DFT results

Task: estimate the r2SCAN+rVV10 result for Hf₃Pd₂Al₃ (P-62m).
Answer: average DOS within approximately ±0.2 eV of the Fermi level 0.531 states/eV per atom

Q: What does LDA give for CoPt₂Ni₅ (I4/mmm) (-1.5% uniaxial strain along [001])?
A: The average DOS within approximately ±0.2 eV of the Fermi level is 1.468 states/eV per atom, the spin polarization ratio near the Fermi energy is -60.50 % and the maximum local spin moment is 1.813 μ_B.